DFT results

Task: estimate the optB88-vdW result for Li₂TeBr₆ (P3̄1m).
Answer: c33 26.99 GPa, c44 6.08 GPa, highest zone-center phonon frequency of the computed cell 274.6 1/cm and Poisson's ratio from the Hill-averaged bulk and shear moduli 0.266

Task: estimate the r2SCAN result for Y₂SbO₂ (I4/mmm).
Answer: c33 128.9 GPa, c44 21.99 GPa, Poisson's ratio from the Hill-averaged bulk and shear moduli 0.297, polycrystalline longitudinal sound velocity 4.806 km s⁻¹, polycrystalline shear wave velocity 2.582 km s⁻¹ and Debye characteristic temperature from elastic data 318.2 K

Q: What does HSE06 give for Ta4MoC4 (I4/m)?
A: The c33 is 732.9 GPa, the c44 is 172.2 GPa, the Poisson's ratio from the Hill-averaged bulk and shear moduli is 0.219, the polycrystalline longitudinal sound velocity is 6.578 km s⁻¹, the polycrystalline shear wave velocity is 3.944 km s⁻¹ and the Debye characteristic temperature from elastic data is 571.1 K.

Q: What does HSE06 give for ordered Sn₀.₅Si₀.₅C₃ (P3m1)?
A: The c33 is 677.8 GPa, the c44 is 97.79 GPa, the Poisson's ratio from the Hill-averaged bulk and shear moduli is 0.249, the polycrystalline longitudinal sound velocity is 8.988 km s⁻¹, the polycrystalline shear wave velocity is 5.199 km s⁻¹ and the Debye characteristic temperature from elastic data is 817.9 K.